Simulation summary

At the GW (G0W0 from PBE) level, cubic ordered BaZr0.5Ti0.5O3 [No. 225] shows a calculated minimum direct band gap of 3.952 eV. According to r²SCAN, tetragonal SrCd2PAs [No. 99] has a calculated minimum direct band gap of 1.113 eV. According to optB88-vdW, cubic gold monofluoride [No. 225] has a cell volume per atom of 16 Å³ per atom. At the PBE+D3(BJ) level, tetragonal CuZnS2 [No. 115] (+2% (110) biaxial strain) shows a near-Fermi-level density of states (DOS, window half-width ≈ 0.2 eV) of 0.618 states/eV per atom, an avg. Fermi velocity vF of 3.360 10⁵ m/s, a strain energy per atom of 2.558 meV atom⁻¹ and an average in-plane stress (tensile positive) of 1.221 GPa. At the rev-vdW-DF2 level, Ti4GeSi7 [C2] (+1.5% uniaxial strain along [001]) shows a calculated energy band gap of 0.0 eV. According to SevenNet-0 (machine-learned potential), post-perovskite CaRhO3 has a cell volume per atom of 12 Å³ per atom. At the PBE level, NiAuSn8 [C222] (+2.4% biaxial strain in the (100) plane) shows a near-Fermi-level density of states (DOS, window half-width ≈ 0.2 eV) of 0.414 states/eV per atom. According to PBE, rhombohedral ScInGa2O6 [No. 146] (pressure: 12 GPa) has an effective mass of electrons of 0.32 m_e.